{"formula": "tetragonal Ni₄W", "sg": "I4/m, No. 87", "xc": "OFR2", "density of states within about 0.2 eV of the Fermi level [states/eV per atom]": 0.921}